r2SCAN meta-GGA predicts that hexagonal AlGaGd [P-6m2, no. 187] (face: (0 0 1)) has an area fraction of {0001} facets in the Wulff shape of 2 %.